When Ag (Fm-3m) is measured, the mean surface energy is 1.14 J/m². SCC-DFTB (tight binding) gives the (0001) surface of hcp Ag [P63/mmc] (11.8 Å film) a surface energy of 1.08 J/m².
GGA-PBEsol predicts that the (11-20) surface of Ga3AlPAs3 [R3m] (4.0 Å film) has a surface energy of 0.61 J/m².
GGA-PBEsol gives the (010) surface of InAlGa2S6 [Cm] (3.7 Å film) a mean distance to the nearest neighbour of 2.256 Å, a distance between the film's outermost nuclei of 3.734 Å and a shortest distance between two atoms of 2.208 Å.
r²SCAN+rVV10 predicts that a two-dimensional crystal of indium gallium selenide (InGaSe3) [R3m, #160] (thickness 1 layer) has a hole mass (harmonic mean over directions) of 0.569 m_e.
PET-MAD-S 1.6 (machine-learned potential) gives a two-dimensional crystal of ordered MoSe0.5S0.5Te (remark: doubtful: the cell and its end members may not have kept one structure) an energy of mixing from MoSTe and MoSeTe as such sheets of -4.137 meV/atom.
GGA-PBEsol gives the Cd3SeTe2 (100) surface [I-4m2, #119] (d_slab = 4.5 Å) an electron affinity of 3.63 eV.
SevenNet-l3i5+D3(BJ) (machine-learned potential) gives Zn substituting for In (Zn_In) in InLiBr2I2 [P2/m, #10] (1 out of 4) a substitution energy of 0.67 eV.
GGA-PBE predicts that a neutral F vacancy (site 3 of 4) in a sheet of BaPbSn2F8 (24-atom cell, from the pure elements) has a defect formation energy of 4.95 eV.
GGA-PBEsol gives MgNiTe4 [P21/c] a volume of 24.7 Å³ per atom.
PET-OMat-S+D3(BJ) (machine-learned potential) predicts that a neutral vacancy on the P sublattice (V_P) (site 2 of 3) in ordered Ga0.75Al0.25P0.75As0.25 [R3m, #160] (32-atom cell, chemical potentials of the pure elements) has a defect formation energy of 3.23 eV.
HSE06@PBE predicts that ordered Sn0.5Ge0.5O2 [Pmn2_1, #31] has a computed widest gap near the Fermi level of 2.788 eV and a computed gap between filled and empty levels of 2.788 eV.
r²SCAN+D4 gives the (001) surface of silver phosphide (AgP2) [P2_1/c, #14] (d_slab = 14.5 Å) an ionization potential of 5.29 eV.
PET-OMAD-S+D3(BJ) (machine-learned potential) predicts that In2GaAlSb4 [Cm] has a shear modulus (Hill average) of 22.49 GPa, a Young's modulus (Hill average) of 58.65 GPa, a Poisson's ratio (Hill average) of 0.304, a Vickers hardness (empirical estimate) of 3.395 GPa, a longitudinal speed of sound in a polycrystal of 3.797 km/s and a transverse speed of sound in a polycrystal of 2.014 km/s.
r2SCAN meta-GGA gives the (10-10) surface of HfReSi [P-62m] (12.0 Å film) a density of states within about 0.2 eV of the Fermi level of 0.432 states/eV per atom.
AM05 predicts that the (10-10) surface of Au-Cu-In compound AuCuIn2 [P-3m1, #164] (d_slab = 10.9 Å) has a computed band gap of 0.00 eV.
RPBE gives In4Se3S [Pm] a mean electron mass of 0.10 electron masses.
DFT-LDA predicts that ZrTiNTe2 [R3m, #160] has a density of states within about 0.2 eV of the Fermi level of 0.368 states/eV per atom.
r2SCAN meta-GGA predicts that the ZnCd2SeTe2 (010) surface [Imm2, #44] (d_slab = 4.4 Å) has an ionization potential of 5.46 eV.
DFT-LDA predicts that Ga substituting for Si (Ga_Si) (site 3 of 10) in Ge2Si5 [R3m, #160] (1 out of 30) has a computed gap between filled and empty levels of 0.000 eV.
GGA-PBEsol gives a neutral Sc vacancy in ScAl2N3 [P3m1] (24-atom cell) a net spin moment of the cell of 1 μB and a largest spin moment on one atom of 0.470 μB.
SevenNet-0 (machine-learned potential) gives the (001) surface of CrB-type SrSi [Cmcm] (6.1 Å film) a surface energy of 0.57 J/m².
r2SCAN meta-GGA gives a neutral In antisite on the Sc site (In_Sc) (site 2 of 3) in ordered In0.25Sc0.75N [Pmm2, #25] (32-atom simulation cell) a mean outward shift of the defect site's first shell of neighbours of 0.046 Å and a largest shift of a host atom of 0.093 Å.
GGA-PBE predicts that the (100) surface of calcium nickel silicide (CaNi2Si2) [I4/mmm, #139] (d_slab = 8.0 Å) has a work function of 4.09 eV.
GGA-PBE gives the (10-10) surface of Al-Cu compound Al2Cu [P-3m1, #164] (d_slab = 12.5 Å) a mean distance to the nearest neighbour of 2.514 Å, a distance between the film's outermost nuclei of 11.14 Å and a shortest distance between two atoms of 2.484 Å.